Task: estimate the PET-OMAD-S (machine-learned potential) result for a (010)-oriented surface of Ag2HgGeS3Te (Cm) (4.0 Å film).
Answer: surface energy 0.40 J/m2

Q: What does r2SCAN meta-GGA give for a (001)-oriented surface of MgLa3Al (Cmcm) (8.2 Å film)?
A: The surface energy is 0.78 J/m2.

Q: What does DFT (PBEsol) give for a (110)-oriented surface of pyrite-type SiN2 (9.4 Å film)?
A: The surface energy is 4.63 J/m2.

Q: What does r²SCAN+SOC give for the (110) surface of Hf4VC5 (I4/mmm) (9.1 Å film) (remark: doubtful: it includes the strain energy of another functional's geometry)?
A: The surface energy is 1.58 J/m2.

Task: estimate the DFT (PBEsol) result for a (001)-oriented surface of NpN (Fm-3m) (4.8 Å film).
Answer: surface energy 1.50 J/m2

Task: estimate the vdW-DF2 result for a (110)-oriented surface of Y5Bi4Se (I4/m) (20.6 Å film) (remark: doubtful: it includes the strain energy of another functional's geometry).
Answer: surface energy 0.68 J/m2

Task: estimate the HSE06 hybrid DFT result for a (111)-oriented surface of Y3Al (Pm-3m) (8.2 Å film) (remark: doubtful: it includes the strain energy of another functional's geometry).
Answer: surface energy 1.01 J/m2

Q: What does r2SCAN meta-GGA give for a (100)-oriented surface of YRhPO (P4/nmm) (11.7 Å film)?
A: The surface energy is 1.24 J/m2.